DFT results

* K<sub>3</sub>ClI<sub>2</sub> [C2/m], neutral I vacancy, biaxially strained by +2.4% in the (11-20) plane (ordered-cell indices), supercell of 24 atoms, chemical potentials of the pure elements: PBEsol formation energy 3.7 eV
* ZrPtSi2 [Pmn21], neutral Pt-on-Zr antisite, 32-atom cell: PBE mean density of states in a window of roughly ±0.4 eV centred on E<sub>F</sub> 0.357 states/eV per atom
* CoNiSi<sub>4</sub>(101) slab [P4/mmm], 6.2 Å thick film: PBEsol vacuum work function 5.1 eV
* Sr<sub>2</sub>TiO<sub>4</sub> [Immm], neutral O vacancy (site 3 of 3), biaxial ε<sub>∥</sub> = -0.75% on (100), 35 atoms/cell: PBEsol mean radial displacement of the defect's first coordination shell (positive outward) 0.063 Å, maximum host-atom displacement 0.142 Å
* L12 La3In [Pm-3m]: PBEsol mean density of states in a window of roughly ±0.4 eV centred on E<sub>F</sub> 1.214 states/eV per atom
* SnGeSi<sub>2</sub>O<sub>8</sub> [C2]: r2SCAN cell volume per atom 15 Å³/atom
* MgAl<sub>5</sub> [P2/m]: PBE mean density of states in a window of roughly ±0.4 eV centred on E<sub>F</sub> 0.385 states/eV per atom
* SnSi<sub>2</sub>Ge<sub>3</sub>(010) slab [Imm2], slab thickness 6.1 Å, H-passivated: PBEsol IP 4.2 eV